PBEsol run on Sb2SeTe2, neutral point defect V_Sb (next to 6 Te) in a sheet, 35-atom supercell (remark: doubtful: the moment doesn't fit the electron count, so bands are partly filled on this k-mesh) finished: net spin moment of the cell = 0.777 μB, largest spin moment on one atom = 0.078 μB
LAK run on Ge3Si3N8 (R3), neutral N vacancy (next to 1 Ge and 2 Si), 28-atom cell finished: net spin moment of the cell = 1 μB, largest spin moment on one atom = 0.231 μB
LDA+U run on LuGa2AlO6 (R3), Zn substituting for Al, 1 in 4 finished: net spin moment of the cell = 0.999 μB, largest spin moment on one atom = 0.077 μB
revPBE+D3(BJ) run on In5AlP6 (P-4m2, tetragonal), neutral point defect In_P (site 3 of 3), 24-atom supercell (remark: doubtful) finished: net spin moment of the cell = 0.222 μB, largest spin moment on one atom = 0.019 μB
PBEsol+D3(BJ) run on SOD-magnesium oxide, neutral point defect H_i, 24-atom supercell (remark: doubtful) finished: net spin moment of the cell = 0.155 μB, largest spin moment on one atom = 0.016 μB
HSE03 run on Sr2FeO3F (P4/nmm, tetragonal), point defect N_O (next to 1 Fe), dopant: N, 16.7% finished: net spin moment of the cell = 9 μB, largest spin moment on one atom = 4.163 μB
r2SCAN run on GeCrTe3, neutral point defect V_Te in a sheet, 30-atom supercell finished: net spin moment of the cell = 18 μB, largest spin moment on one atom = 3.463 μB
PBE+D3 run on Ga2CS (P3m1, trigonal), neutral point defect V_Ga (4-fold site), (0001) biaxial strain ε = +2% (indexed on the ordered crystal's axes), 36 atoms per cell (remark: doubtful: the moment doesn't fit the electron count, so bands are partly filled on this k-mesh) finished: net spin moment of the cell = 2 μB, largest spin moment on one atom = 0.855 μB
BLYP run on cubic manganese(III) oxide, neutral point defect V_Mn (site 1 of 2), 40-atom supercell finished: net spin moment of the cell = 57 μB, largest spin moment on one atom = 3.673 μB
PW91 run on ilmenite-type zinc metagermanate (R-3, rhombohedral), point defect In_Ge, 1/8 substitution finished: net spin moment of the cell = 0.995 μB, largest spin moment on one atom = 0.091 μB
PBE+D4 run on InAl2N3 (Cmc21), neutral Al vacancy (site 1 of 2), 24-atom cell finished: net spin moment of the cell = 3 μB, largest spin moment on one atom = 0.813 μB
LAK run on Sc3InN4 (P4/mmm, tetragonal), neutral point defect V_Sc (site 2 of 2), 32-atom supercell (remark: doubtful: the moment doesn't fit the electron count, so bands are partly filled on this k-mesh) finished: net spin moment of the cell = 1.595 μB, largest spin moment on one atom = 0.251 μB
LDA run on Ge2SiN4 (I-42d), B substituting for Si, 1 in 4 finished: net spin moment of the cell = 1 μB, largest spin moment on one atom = 0.129 μB
PBEsol run on HfSi3O8 (C2/m), neutral Si vacancy (site 2 of 2), 24-atom cell (remark: doubtful: the moment doesn't fit the electron count, so bands are partly filled on this k-mesh) finished: net spin moment of the cell = 2.545 μB, largest spin moment on one atom = 0.391 μB
r2SCAN run on cubic perovskite strontium metasilicate, point defect Sb_Si, 1/8 substitution finished: net spin moment of the cell = 0.925 μB, largest spin moment on one atom = 0.322 μB
r2SCAN run on Na2NiO2 (C2/m, monoclinic), point defect Ga_Ni, 1/7 substitution finished: net spin moment of the cell = 1 μB, largest spin moment on one atom = 0.509 μB
LDA run on B3 aluminum arsenide, point defect Si_Al, 1/16 substitution (remark: doubtful) finished: net spin moment of the cell = 0.000 μB, largest spin moment on one atom = 0.000 μB
PBE run on GaAlB4N6 (P3m1), neutral N vacancy (site 3 of 6), 48-atom cell (remark: doubtful) finished: net spin moment of the cell = 1 μB
PBEsol run on Sn3SiO8 (R-3, rhombohedral), neutral point defect V_Sn, 24-atom supercell (remark: doubtful) finished: net spin moment of the cell = 0.095 μB, largest spin moment on one atom = 0.033 μB
PBE run on Mg4ZnO5 (R-3m, rhombohedral), neutral point defect V_Zn, 40-atom supercell finished: net spin moment of the cell = 1.998 μB, largest spin moment on one atom = 0.205 μB
HSE06 run on Al4P3Sb (R3m, rhombohedral), point defect Ge_P (site 1 of 3), 1/12 substitution (remark: doubtful) finished: net spin moment of the cell = 1 μB
r2SCAN run on ZrTiP2Cl2, point defect Ga_Ti in a sheet, 1/6 substitution finished: net spin moment of the cell = 1 μB, largest spin moment on one atom = 0.159 μB
LDA run on calcite-type GaBO3 (R-3c), neutral B vacancy, 40-atom cell finished: net spin moment of the cell = 3 μB, largest spin moment on one atom = 0.884 μB
PW91 run on In5Sc3N8 (Cmm2, orthorhombic), point defect Zn_In (site 3 of 4), dopant: Zn, 10% (remark: doubtful) finished: net spin moment of the cell = 0.333 μB, largest spin moment on one atom = 0.103 μB
r²SCAN+D4 run on corundum-type In2O3 (R-3c), N substituting for O, 8.33% N finished: net spin moment of the cell = 1 μB, largest spin moment on one atom = 0.569 μB
HSE06 run on MgZnF4 (Cmmm, orthorhombic), point defect In_Zn, 1/4 substitution (remark: doubtful) finished: net spin moment of the cell = 0.997 μB
PBEsol+D3 run on InGaAl2N4 (P3m1, trigonal), point defect Zn_Ga, 1/4 substitution (remark: doubtful) finished: net spin moment of the cell = 0.043 μB, largest spin moment on one atom = 0.005 μB
r²SCANh run on InGa2Al2As5 (R3m, rhombohedral), point defect Ge_As (next to 4 Al), dopant: Ge, 20% (remark: doubtful) finished: net spin moment of the cell = 0.000 μB, largest spin moment on one atom = 0.000 μB
LDA run on Cd2SSe (P3m1), Sb substituting for Se (site 1 of 3), 1 in 9 (remark: doubtful: the moment doesn't fit the electron count, so bands are partly filled on this k-mesh) finished: net spin moment of the cell = 0.555 μB, largest spin moment on one atom = 0.260 μB
PBEsol run on Ga5Al2PAs6 (Cm), Sn substituting for Al (site 2 of 2), 1 in 6 (remark: doubtful) finished: net spin moment of the cell = 0.178 μB, largest spin moment on one atom = 0.022 μB
PBEsol run on HfZr2TiO8 (I-4, tetragonal), neutral point defect V_Zr (4-fold site), 24-atom supercell (remark: doubtful: the moment doesn't fit the electron count, so bands are partly filled on this k-mesh) finished: net spin moment of the cell = 0.578 μB, largest spin moment on one atom = 0.133 μB
optB88-vdW run on Hf4TiS10 (P-1, triclinic), neutral point defect H_i, 30-atom supercell (remark: doubtful) finished: net spin moment of the cell = 0.080 μB, largest spin moment on one atom = 0.028 μB